First-principles data

- Ni3Pt (No. 221), lattice fixed to that of Ni3Fe: PBEsol (remark: doubtful) net magnetic moment 0.5 μB/atom; vs lab value: unstrained Ni3Pt (Cu3Au type (L1_2), ordered, Pm-3m): saturation moment per atom = 0.38 μB (annealed, ordered; extrapolated to 0 K)
- calcium diiodide, two-dimensional (2D) nanosheet: PBE lowest optical phonon at the zone centre (negative if imaginary) 65.32 cm⁻¹
- ScAlN2 (No. 187), [1-100]–[0001] shear strain: +1.5%: PW91 computed band gap 1.8 eV
- PbO, sheet, +0.5% biaxial strain in its plane: PBE energy relative to the unstrained cell 0.329 meV/atom, mean in-plane stress, positive in tension 0.247 N/m